{"formula": "PtScMg", "sg": "Cmcm", "xc": "PET-OMat-S (machine-learned potential)", "remark": "without LO-TO splitting", "highest phonon wavenumber at q = 0 (without LO–TO splitting) [cm⁻¹]": 378}